Calculations on K3HCl2 (P-3m1) (-1.5% uniaxial strain along [11-20]) with M05 yield a calculated E_g^dir of 6.228 eV.

With DFT-HSE06, we obtain for monoclinic PbBiO₂F (P2₁/m, No. 11) (+1.5% uniaxial strain along [001], other dimensions held) a calculated E_g^dir of 3.418 eV.